Simulation summary

ordered Ba0.5Sr0.5MgIn3 (C222) by r²SCAN+D3(BJ) → formation energy -0.5 eV/atom
Hf5ZrC2P2 (Amm2) by DFT (PBEsol) → formation energy -1.1 eV/atom
Hf6Zr2N (Fm-3m) by DFT (PBEsol) → formation energy -0.4 eV/atom
ordered Si0.5Ge0.5S2 (I4_1/a) by DFT-LDA (remark: doubtful: it includes the strain energy of another functional's geometry) → formation energy -0.5 eV/atom
ordered In0.25Al0.75As0.5Sb0.5 (Cm) by DFT (PBEsol) → formation energy -0.2 eV/atom
HfZrTaTe6 (Cm) by DFT-LDA (remark: doubtful: it includes the strain energy of another functional's geometry) → formation energy -0.6 eV/atom
niobium disulfide (NbS2) (P-6m2), ultrathin sheet, 1 layer by rVV10 → formation energy -1.1 eV/atom
CrAl8 (I4/mmm) by PET-OMat-S (machine-learned potential) → formation energy 0.0 eV/atom
PbTa2V2O11 (R-3m) by DFT (PBEsol) → formation energy -2.5 eV/atom
YScAl4N6 (Pm) by r2SCAN meta-GGA (remark: doubtful: it includes the strain energy of another functional's geometry) → formation energy -1.4 eV/atom
YNi2In (P6_3/mmc) by r2SCAN meta-GGA → formation energy -0.4 eV/atom
Ag2WSe4 (I-42m), ultrathin sheet, 1 layer by r2SCAN meta-GGA (remark: doubtful: it includes the strain energy of another functional's geometry) → formation energy -0.3 eV/atom